First-principles data

Q: What does hybrid DFT (HSE06) give for ordered Ba0.5Ca0.5Se (#166)?
A: The calculated band gap is 2.70 eV.

Q: What does r2SCAN+U+rVV10 give for I4NaTi (#10)?
A: The ΔE_f is -1.09 eV/atom.

Task: estimate the DFT (r2SCAN) result for Rb2(AsF6)F2 (C2/m).
Answer: Bader volume averaged over Rb sites 26.2 Å^3, Bader volume averaged over As sites 5.0 Å^3 and Bader volume averaged over F sites 16.5 Å^3

Task: estimate the r2SCAN+rVV10 result for CaBiInBr6 (P-31c).
Answer: absolute value of the nuclear quadrupole coupling constant of bismuth 9.76 MHz, max. NQR freq. (Bi) 1.63 MHz, electric field gradient (EFG) V_zz at indium nuclei 0.24 ×10²¹ V/m², EFG asymmetry (In) 0.00, absolute value of the nuclear quadrupole coupling constant of indium 4.52 MHz and max. NQR freq. (In) 0.754 MHz